DFT results

crystal & theory & remark & Allen–Feldman thermal conductivity κ$_{AF}$ at T = 600 K [W/m·K] \\
\hline
non-crystalline Ti$_{29.9}$Ta$_{3}$O$_{67.2}$ & r2SCAN+rVV10 & a learned potential made the glass; this method failed its lab check; its conductivities tend to be low & 1.36 \\